DFT results

| Compound | Symmetry | Case | Theory | Remark | Result |
|---|---|---|---|---|---|
| tetragonal Al5N4P | I-4m2 | neutral N interstitial, periodic cell with 50 atoms | GAM | - | DOS within ~0.4 eV of EF 0.060 states/eV per atom |
| orthorhombic CuRh5Y6 | Cmmm | - | N12 | - | DOS within ~0.4 eV of EF 0.556 states/eV per atom |
| trigonal Ge2SiTi6 | P31m | neutral missing Si atom, periodic cell with 54 atoms | DFT-PBEsol | - | DOS within ~0.4 eV of EF 0.769 states/eV per atom |
| TiCo4Cu | F-43m | neutral Ti-on-Cu antisite, 24-atom cell | DFT (r2SCAN) | doubtful | DOS within ~0.4 eV of EF 0.883 states/eV per atom; degree of spin polarisation around EF -44.02 %; net spin magnetisation per cell 21.15 Bohr magnetons; largest local spin magnetic moment μ_spin 1.745 Bohr magnetons |
| monoclinic C3Ge8Sn3 | Cm | neutral missing Sn atom (site 2 of 3), periodic cell with 42 atoms | HISS | - | DOS within ~0.4 eV of EF 0.103 states/eV per atom |
| Co4Ni3 | P63/m | neutral Ni-on-Co antisite (next to 7 Co and 5 Ni), 28-atom cell | SOGGA | - | DOS within ~0.4 eV of EF 1.091 states/eV per atom; degree of spin polarisation around EF -67.08 %; net spin magnetisation per cell 33.34 Bohr magnetons; largest local spin magnetic moment μ_spin 1.683 Bohr magnetons |
| Hf3GaC | Cmcm | neutral C vacancy, 30-atom cell | HSE12s | - | DOS within ~0.4 eV of EF 0.452 states/eV per atom |
| rhombohedral MoTa2V3 | R-3m | - | OFR2 | - | DOS within ~0.4 eV of EF 0.769 states/eV per atom |
| trigonal InPtSr | P31m | - | hybrid DFT (HSE06) | - | DOS within ~0.4 eV of EF 0.418 states/eV per atom |
| BaNi2Cu3 | Cmcm | Pd substituting for Ni, 1 in 8 | r²SCAN+rVV10 | - | DOS within ~0.4 eV of EF 0.667 states/eV per atom |
| Ba2CoTaO6 | Fm-3m | W substituting for Ta, 1 in 4 | MGGAC | - | DOS within ~0.4 eV of EF 0.289 states/eV per atom; degree of spin polarisation around EF -90.36 %; net spin magnetisation per cell 15 Bohr magnetons; largest local spin magnetic moment μ_spin 3.120 Bohr magnetons |
| tetragonal GeNi5Si | P4/mmm | neutral missing Ge atom, periodic cell with 28 atoms | HSEsol | - | DOS within ~0.4 eV of EF 0.548 states/eV per atom |
| hexagonal B2Ti | - | Sn-on-Ti substitution, 1 out of 8 | r²SCAN-L | - | DOS within ~0.4 eV of EF 0.189 states/eV per atom |
| tetragonal rutile O2V | - | Mo-on-vanadium substitution, 1 out of 8 | DFT-PBEsol | - | DOS within ~0.4 eV of EF 0.550 states/eV per atom; degree of spin polarisation around EF 51.78 %; net spin magnetisation per cell 8.256 Bohr magnetons; largest local spin magnetic moment μ_spin 0.958 Bohr magnetons |
| rhombohedral Mo2W5 | R-3m | neutral W-on-Mo antisite, periodic cell with 28 atoms | hybrid DFT (HSE06) | - | DOS within ~0.4 eV of EF 0.357 states/eV per atom |
| tetragonal InIr4Se8 | I-4m2 | neutral In interstitial, periodic cell with 26 atoms | rev-vdW-DF2 | - | DOS within ~0.4 eV of EF 0.165 states/eV per atom |
| rhombohedral C8MoSi5W2 | R3m | - | DFT (r2SCAN) | - | DOS within ~0.4 eV of EF 0.311 states/eV per atom |
| orthorhombic C3MoY3 | Cmcm | La-on-Y substitution (site 1 of 2), doped with 8.33% lanthanum | DFT (r2SCAN) | - | DOS within ~0.4 eV of EF 0.389 states/eV per atom |
| hexagonal C4MoW3 | P-6m2 | neutral missing Mo atom, periodic cell with 32 atoms | DFT-PBEsol | - | DOS within ~0.4 eV of EF 0.231 states/eV per atom |
| orthorhombic Au2Co2Cu4Ru | Immm | - | hybrid DFT (HSE06) | - | DOS within ~0.4 eV of EF 0.275 states/eV per atom; degree of spin polarisation around EF -23.49 %; largest local spin magnetic moment μ_spin 2.448 Bohr magnetons |
| hexagonal Ca2Cu3Ge | P63/mmc | - | hybrid DFT (HSE06) | - | DOS within ~0.4 eV of EF 0.338 states/eV per atom |
| Ti4N3 | Cmmm | - | HISS | - | DOS within ~0.4 eV of EF 0.362 states/eV per atom |
| rhombohedral CoF6Ir | R-3 | neutral Co-on-Ir antisite, periodic cell with 32 atoms | DFT-PBEsol | - | DOS within ~0.4 eV of EF 0.834 states/eV per atom; degree of spin polarisation around EF -56.83 %; net spin magnetisation per cell 19.83 Bohr magnetons; largest local spin magnetic moment μ_spin 2.956 Bohr magnetons |
| SrCuGa6 | P4/mmm | neutral Ga interstitial, 32-atom cell | DFT-PBEsol | - | DOS within ~0.4 eV of EF 0.267 states/eV per atom |